Computed values

* bare tungsten(110), reaction SiMe3(NHSiMe3) → hmds* + H* (by N-H scission; SiMe3(NHSiMe3) = hexamethyldisilazane), 1.13 nm² supercell: rev-vdW-DF2//r2SCAN+rVV10 (remark: not checked against measurements) annealed-surface reaction energy, separated reactants to adsorbed products -1.30 eV
* InGaZnO4 in the amorphous state, O atom (neighbours Zn at 1.90 Å (which has 3 O), Zn at 2.00 Å (4 O), In at 2.17 Å (5 O); 2.03 Å from the defect) at an O vacancy (charge +2; the missing O was bonded to 1 In and 3 Zn; nearest metals Zn at 2.2 Å, In at 2.2 Å, Zn at 2.4 Å, Zn at 2.5 Å and Zn at 3.3 Å): r2SCAN ΔSCF (remark: not checked against measurements; a learned potential made the glass; without the cell's charged background, about 0.2 eV higher per unit of positive charge) XPS chemical shift ΔEb of the O 1s level relative to its mean in the defect-free film 0.26 eV
* SiOCH model surface of methylated a-SiO2 (2.8 Si-CH3/nm², 1.4 OH/nm²), reaction MeSH → SMe* + H* (by S-H scission, opening one of the surface's Si-O bonds; MeSH = methanethiol), 1.45 nm² supercell: r2SCAN+rVV10 (remark: not checked against measurements; one patch of a glass that a learned potential made; the slab may have a lower form) reaction energy from the separated reactants to the adsorbed products -0.29 eV
* 180° ferroelectric domain wall on (100) in tetragonal PbTiO3, εxx = εyy = -1%, polar axis along z: r2SCAN+rVV10 (remark: not checked against measurements) computed energy gap (of a single domain, on the supercell's k-mesh) 2.06 eV, computed energy gap (with the walls, on the supercell's k-mesh) 2.06 eV, VBM shift relative to a single domain -0.05 eV, CBM relative to the single-domain CBM -0.05 eV
* RuAl (Pm-3m), Co on Al's site at the antiphase boundary on (110), with a shift of 1/2[1-11], after sliding sideways from the ideal structure: PBEsol on r2SCAN geometries (remark: not checked against measurements; this method finds another magnetic state) E_seg at the site nearest the fault plane, negative for binding -0.263 eV
* gas-phase reaction e + GeF2I2 → GeF2I + I⁺ + 2e: PBE0-D3(BJ)//ωB97X-D3(BJ) (remark: not checked against measurements) thermodynamic threshold (T = 0 K) 12.89 eV
* CF2C(O)CC(CF3)O adspecies on the Al termination of CuAl2(001) (theta phase): r2SCAN+rVV10//rev-vdW-DF2 (remark: the same calculation in rev-vdW-DF2 missed its lab check) formation energy ΔEf with respect to gaseous H2O, CH4, HF and H2 8.23 eV
* Ge–O bond cleavage in GeF3-OGe(OH)3 (a cluster model of GeO2) by HCl in aqueous solution, 3 extra explicit H2O, [preassociated etchant] = 1 M, associative mechanism: LC-ωPBE-D3(BJ)/SMD//B3LYP-D4 (remark: this method missed its lab check; in ωB97M-V/SMD it lies below a neighboring minimum, so is no barrier from that side) free energy of the third activated complex (H transfer) relative to the sum of the individual reactant free energies at 25 °C -35.0 kJ/mol